Computed values

LDA + Landauer transport gives substitutional Co (Si site) at the (101) twin boundary of NiSi in the MnP structure (solute coverage 0.99 atoms/nm²) (remark: the same calculation in r2SCAN missed its lab check on pure metals' clean boundaries; a lower structure may exist; what a magnetic solute adds depends strongly on the functional; may not be converged) a spin-resolved specific resistance (spin up) of 4.40 fΩ m² and a spin-down channel area-specific resistance of 4.63 fΩ m².